bismuth telluride (space group No. 166); LAK (remark: doubtful: it includes the strain energy of another functional's geometry); ΔE_f -0.10 eV atom⁻¹; vs lab value: formation enthalpy -78.7 kJ/mol (hexagonal, 298 K)
2H-silicon carbide (space group No. 186); PET-MAD-S 1.6 (machine-learned potential); ΔE_f -0.33 eV atom⁻¹; vs lab value: SiC (phase not stated): formation enthalpy -15 kcal/mol (298 K)
YGa4AlN6 (space group No. 156); PET-OMAD-S (machine-learned potential); ΔE_f -0.82 eV atom⁻¹
MgCo6Sn6 (space group P6/mmm); GGA-PBEsol; ΔE_f -0.13 eV atom⁻¹
InGa4P3As2 (space group R3m); GGA-PBEsol; ΔE_f -0.31 eV atom⁻¹
tungsten mononitride (space group No. 186); PET-OMat-S (machine-learned potential); ΔE_f -0.28 eV atom⁻¹; vs lab value: WN (δ, WC-type, P-6m2): formation enthalpy -24.5 kJ/mol (298 K)
ordered MgS0.625Se0.375 (space group No. 156); PBE+D3(BJ); ΔE_f -1.39 eV atom⁻¹
CuIn4 (space group No. 68); DFT-LDA (remark: doubtful: it includes the strain energy of another functional's geometry); ΔE_f 0.04 eV atom⁻¹
WReSSe3, sheet; PET-OMat-S (machine-learned potential); ΔE_f -0.43 eV atom⁻¹
Zr8CN7 (space group No. 12); PET-MAD-S 1.6 (machine-learned potential); ΔE_f -1.89 eV atom⁻¹
Au2Zn (space group Fd-3m); DFT-LDA; ΔE_f 0.26 eV atom⁻¹
V2Te3 (space group No. 148); GGA-PBE; ΔE_f -0.30 eV atom⁻¹
Ca2ZrSnO6 (space group No. 123); vdW-DF-cx (remark: doubtful: it includes the strain energy of another functional's geometry); ΔE_f -2.81 eV atom⁻¹
NbWMo2S8 (space group No. 25); DFT-LDA (remark: doubtful: it includes the strain energy of another functional's geometry); ΔE_f -1.11 eV atom⁻¹
Tl2ZnI4 (space group No. 4); PET-OMat-S (machine-learned potential); ΔE_f -0.78 eV atom⁻¹
ordered In0.4Al0.6As0.8Sb0.2 (space group No. 160); GGA-PBEsol; ΔE_f -0.25 eV atom⁻¹
Zn4SSeTe2 (space group P3m1); MACE-MPA-0 (machine-learned potential); ΔE_f -0.58 eV atom⁻¹
CrCdTe2 (space group No. 160); BLYP; ΔE_f -0.26 eV atom⁻¹
CGeSi14 (space group P-42m); GGA-PBE; ΔE_f 0.08 eV atom⁻¹
ordered Hg0.5Zn0.5Se0.75Te0.25 (space group No. 6); vdW-DF; ΔE_f -0.44 eV atom⁻¹
mercury sulfide (space group No. 194); GGA-PBE (remark: doubtful: it includes the strain energy of another functional's geometry); ΔE_f 0.09 eV atom⁻¹; vs lab value: HgS (P3121): formation enthalpy -58.2 kJ/mol (298 K, red form)
PdAuSn8 (space group No. 21); GGA-PBEsol; ΔE_f -0.21 eV atom⁻¹
CdMnTe2 (space group No. 8); GGA-PBE; ΔE_f -0.47 eV atom⁻¹
Ca2TiFeO6 (space group P4/mmm); GGA-PBEsol; ΔE_f -2.62 eV atom⁻¹